DFT results

When orthorhombic Ba1 Cd1 S2 (space group No. 62) is calculated with HISS, the calculated direct band gap is 3.164 eV.
When the (100) surface of SrGeOSe2 (space group P212121) (9.3 Å film) is calculated with hybrid DFT (HSE06), the calculated direct band gap is 2.838 eV. In the lab, bulk SrGeOSe2 (orthorhombic, P212121) shows a band gap of 3.16 eV.
We ran DFT (PBEsol) on the (1 0 0) surface plane of tetragonal Cd3 Se1 Te4 Zn2 (space group No. 119) (8.8 Å thick film) and found that its calculated direct band gap is 1.293 eV.
When the (1 0 0) surface plane of tetragonal B2 C2 Ca1 (space group No. 140) (5.3 Å thick film) is calculated with DFT (PBEsol), the calculated direct band gap is 1.885 eV.
We ran HSEsol on the (1 0 0) surface plane of orthorhombic Te1 Zn1 (space group No. 59) (8.6 Å thick film) and found that its calculated direct band gap is 2.602 eV. Experiment gives bulk Te1 Zn1 (F-43m) a band gap of 2.26 eV (bulk).
When the (0 0 1) surface plane of tetragonal Ge1 O6 Ti2 (space group No. 136) (13.2 Å thick film) is calculated with HISS, the calculated direct band gap is 3.855 eV.
We ran SCAN+rVV10 on the (1 1 0) surface plane of orthorhombic Po2 Rb3 Se2 Ta1 (space group No. 42) (8.5 Å thick film) and found that its calculated direct band gap is 1.958 eV.
When the (110) surface of CoAsO4 (space group Imma) (10.0 Å film) is calculated with HSE12, the calculated direct band gap is 4.337 eV.
When the (11-20) surface plane of hexagonal Ge1 Na1 P1 (space group No. 186) (3.6 Å thick film) is calculated with HISS, the calculated direct band gap is 1.757 eV.
We ran r2SCAN+D4 on the (0 0 1) surface plane of orthorhombic O4 Si1 Sr2 (space group No. 70) (6.4 Å thick film) and found that its calculated direct band gap is 4.100 eV.
When the (11-20) surface of Mg2CdZnTe4 (space group R3m) (11.2 Å film) is calculated with DFT (PBEsol), the calculated direct band gap is 1.884 eV.
When the (1 1 0) surface plane of monoclinic Au1 La2 O1 P2 (space group No. 12) (4.0 Å thick film) is calculated with r2SCAN+D3(BJ), the calculated direct band gap is 1.665 eV.